First-principles data

HSE06 predicts that interstitial O near the interface of amorphous Al2O3 on amorphous InGaZn4O7 (0.3 Å into the amorphous Al2O3 from interface 2, bonded to 3 Al at charge 0, bonded to 3 Al at charge -2) (remark: one site in one model; a metastable level; the defect moves or rebonds away from this site; not converged with the cell's size; this method missed its lab check) has a (0/-1) charge transition level above the VBM of amorphous InGaZn4O7 of 1.86 eV, a trap level (0/-1) below EC of a-InGaZn4O7 of 0.61 eV, a (0/-1) charge transition level above the VBM of amorphous Al2O3 of 1.83 eV, a trap level (0/-1) below EC of a-Al2O3 of 3.60 eV, a (-1/-2) charge transition level above the VBM of amorphous InGaZn4O7 of 1.41 eV and a trap level (-1/-2) below EC of a-InGaZn4O7 of 1.06 eV.
TASK predicts that Sc_Hf near the a-HfO2/a-InGaZn4O7 interface (d = 0.7 Å from interface 1 into a-HfO2, local coordination 5 × O) (remark: one site in one model; a metastable level in HSE06; involves a charge at which the stack's own anions bond to each other; the same calculation in HSE06 missed its lab check) has a (+1/0) charge transition level above the VBM of amorphous InGaZn4O7 of 0.48 eV.